Compound	Symmetry	Method	Degree of current spin polarization (negative when minority-spin dominated) [%]	ω_p,min over all directions [eV]	Largest plasma energy ħω_p along any direction [eV]	Resistivity × mean free path (ρλ) [10⁻¹⁶ Ω m²]	Best-axis resistivity scaling figure of merit ρ_0 × λ [10⁻¹⁶ Ω m²]	Resistivity × electron MFP, worst axis [10⁻¹⁶ Ω m²]
intermetallic MnFe₅Al₆	Cmmm, No. 65	r²SCAN	-4	2.64	3.01	21.8	19.4	24.4
ScCoSb	F-43m	r²SCAN	0.00	3.05	3.05	14.9	14.9	14.9
intermetallic Ta₂MnCo₃	R3̄m, No. 166	r²SCAN	-1	2.57	2.96	13.6	12.5	16.4
intermetallic HfNiAl	Imma, No. 74	r²SCAN	0.00	3.77	4.27	11.8	11.2	12.2
Fe2Al3	C2/m	r²SCAN	0.00	1.85	3.66	19.7	10.7	42.3
intermetallic HfNi	Pnma, No. 62	r²SCAN	0.00	3.11	3.60	16.3	13.8	19.4
hafnium cobalt silicide (HfCo₂Si₂)	I4/mmm, No. 139	r²SCAN	0.00	3.77	5.68	12.8	8.5	17.2
intermetallic MoRe₃Al₂	P4mm, No. 99	r²SCAN	0.00	2.94	4.71	15.1	11.8	35.5